When a Cl atom (in Cl5Si2; bonded to Si; one of 4 alike) of the adsorbed product of the step O-H* + Si2Cl6 → O-Si(SiCl3)Cl2* + HCl (SiCl3 = trichlorosilyl) on hydroxylated β-Ga₂O₃(010) surface with 5.8 terminal and 5.8 bridging OH groups per nm² (adsorption density 0.73 nm⁻²) is calculated with PBEsol ΔSCF on r2SCAN+rVV10 geometries (remark: its lab check passed, but had no case like this; the product may have lower forms), the core-level Cl 2p3/2 binding energy (from the vacuum level of the adsorbate-free surface, calibrated to one measured line) is 204.92 eV.
When a substitutional Mo dopant (Mo_C) in C (Fd3̄m) (charge state +2, Mo relaxed off-center) is calculated with PBEsol (remark: from a small supercell, whose images affect the defect strongly), the on-site force constant of Mo (softest direction) is 34.3 eV/Å², the on-site force constant of Mo (intermediate direction) is 65.5 eV/Å² and the on-site force constant of Mo (stiffest direction) is 65.5 eV/Å².
When an O–Sc defect pair (O_C–Sc_Si) in 4H-SiC (P6₃mc) (energetically preferred configuration in each charge state) is calculated with HSE06 (remark: not checked against measurements), the lowest principal value of the elastic dipole (positive if it expands the crystal) (charge -1, Fermi level at the valence band top) is 7.6 eV, the middle principal value of the elastic dipole (positive if it expands the crystal) (charge -1, Fermi level at the valence band top) is 9.8 eV and the highest principal value of the elastic dipole (positive if it expands the crystal) (charge -1, Fermi level at the valence band top) is 30.8 eV.
We ran RPBE on r2SCAN geometries on substitutional Pt on the Si site (Pt_Si) in Ni₃Si (Pm3̄m) (remark: not checked against measurements) and found that its solution energy (against bulk Pt and bulk Si) is 2.39 eV.
We ran ωB97M-V//ωB97X-D3(BJ) on the gas-phase dissociation Co(CO)(NO)(NMe3) → Co(CO)(NO) + NMe3 (remark: not checked against measurements; spin-contaminated) and found that its bond dissociation energy at 0 K is 1.25 eV.
We ran PBEsol on HSE06 geometries on a Ga–W defect pair (Ga_Hf–W_Hf) in ordered Hf₀.₅Zr₀.₅O₂ (Pc) (polar orthorhombic phase, Hf and Zr in alternate (001) planes, charge -2, spin 3/2, about C1 symmetry, nucleus: Zr with 7 O at 2.04 to 2.25 Å, 3.43 Å from the atom with the most spin) (remark: hardly checked against measurements for such a metal; the isotropic part lacks core polarization) and found that its axial ⁹¹Zr hyperfine coupling b (A∥ = a + 2b) is 0.29 MHz.
We ran r2SCAN+rVV10//rev-vdW-DF2 on the reaction NiCp(NO)* → Ni(NO)* + (Cp)* on Si-terminated NiSi2(111) precovered with 15.6 Ni per nm² (1.15 nm² of surface per periodic cell) (remark: the same calculation in rev-vdW-DF2 missed its lab check on clean surfaces' barriers; the surface itself rearranges) and found that its activation barrier from the adsorbed reactant is 0.54 eV and its energy of the transition state relative to the gas-phase reactant is -2.48 eV.
When CdSe:I (wurtzite, P6₃mc) with I replacing 1.39% of the Se atoms (2.4×10²⁰ cm⁻³) (host at its undoped r2SCAN+rVV10 lattice constants, with regularly spaced neutral dopants) is calculated with r²SCAN (remark: not checked against measurements), the mean linear lattice strain if the cell were freed is 0.209 %, the lattice strain along c if the cell were freed is 0.263 %, the lattice strain perpendicular to c if the cell were freed is 0.183 %, the linear lattice strain per dopant density is 8.57 Å³ and the calculated change in the band gap from the dopants' lattice strain alone is -0.016 eV.
When the reaction O3* → O2* + O* on Ir(111) precovered with 1.9 acac per nm² (1.61 nm² cell, acac: acetylacetonate) is calculated with harmonic transition-state theory on optB88-vdW//rev-vdW-DF2 (remark: the same calculation in rev-vdW-DF2 missed its lab check on clean surfaces' barriers; an adsorbed state may be short-lived; no saddle was found on the path), the log10 of the backward rate constant in s⁻¹ (300 °C, per site at unit coverages) is -5.9.
When an O atom (bonded to 2 Ga and 1 Zn; 3.33 Å from the defect) at interstitial H (charge +1; as a hydroxyl; nearest metals Ga at 2.3 Å, Ga at 2.6 Å, Ga at 2.7 Å, Ga at 3.1 Å and Ga at 3.3 Å) in a-Ga-Zn-O (cation ratio Ga:Zn = 2:1) is calculated with r²SCAN (remark: not checked against measurements; a learned potential made the glass; includes a lasting rearrangement of the glass; without the cell's charged background, about 0.2 eV higher per unit of positive charge; with the core hole its sign may differ), the initial-state O 1s binding-energy shift (relative to its element's mean in the defect-free film) is -0.09 eV and the initial-state O 1s binding-energy shift (relative to the same atom without the defect) is -0.15 eV.
When a single Pt adatom on Si(100)-(2×1), with one H on each dimer atom is calculated with r2SCAN+rVV10 (remark: the adatom is metastable, as it's lower once it enters or rearranges the surface), the distance to the nearest Si atom (at its lowest site) is 2.24 Å, the height above the clean surface's outermost atom (at its lowest site) is 0.12 Å, the Bader charge (at its lowest site) is -1.26 e and the magnitude of its Hirshfeld spin moment (at its lowest site) is 0.00 μB.
We ran rev-vdW-DF2 on O₂* dissociation to 2 O* on Ru(0001) + 3.1 Me-amd/nm² (1.59 nm² cell, Me-amd: N,N'-dimethylacetamidinate) (remark: not checked against measurements) and found that its reaction energy (each species adsorbed separately) is -3.45 eV.
We ran binary-encounter-Bethe (BEB) theory on G0W0 levels//ωB97X-D3(BJ) on gaseous PH2(SiMe3) (name: (trimethylsilyl)phosphine) (remark: this method missed its lab check) and found that its peak total electron-impact ionization cross section is 18.0 Å².
We ran ωB97X-D3(BJ) on the gas-phase ligand exchange MoCl5 + In(CH3)3 → Mo(CH3)Cl4 + In(CH3)2Cl and found that its Mo-C distance (new bond in the first product) is 2.09 Å, its Mo-C Mayer bond order (new bond in the first product) is 1.12, its Hirshfeld charge on the Mo in the first product is 0.66 e, its In-Cl distance (new bond in the second product) is 2.36 Å, its In-Cl Mayer bond order (new bond in the second product) is 0.92 and its Hirshfeld charge on the In in the second product is 0.62 e.
When amorphous In-Ga oxide (In:Ga = 1:5) (defect-free, quenched sample 3) is calculated with LAK ΔSCF on r2SCAN geometries (remark: such values missed their lab check; a learned potential made the glass), the change in the mean binding-energy difference O 1s less In 3d (relative to crystalline In2O3) is 0.43 eV and the change in the mean binding-energy difference O 1s less Ga 2p (relative to crystalline β-Ga2O3) is -0.10 eV.
We ran TASK on r2SCAN geometries on boron-doped GaP (F-43m) with a dopant concentration of 7.7×10²⁰ atoms/cm³ (3.12% of the gallium replaced) (periodic dopants in charge state q = 0, undoped lattice parameters from r2SCAN, w/o SOC) (remark: the same calculation in HSE06 missed its lab check) and found that its calculated change in the band gap on doping (between the host-like band edges) is -0.057 eV.